DFT results

rhombohedral As₄Ga₃In₂N [R3m, rhombohedral] by PET-MAD-S 1.6 (machine-learned potential) → lowest q = 0 optical phonon frequency ν_opt (minus sign if imaginary) 37.94 cm^-1